Task: estimate the r2SCAN+rVV10 result for a normal Al–O bond near the Al2O3/InAs interface on the In-terminated (001) face (2.4 Å into the amorphous Al2O3 from interface 1, the upper cation-terminated (001) face of InAs against Al2O3, total charge 0, reaction: among the atoms of Al-O + H2, a step that breaks O-Al, O-Al, Al-O, Al-O, Al-O, Al-O and H-H and forms In-H, Al-O, Al-O, O-Al and O-H) (remark: one path at one site in one model; a more direct path may be much lower; HSE06 and r2SCAN have different tops; not checked against measurements).
Answer: energy of the transition state relative to the neutral site alone and H2 in the gas 1.36 eV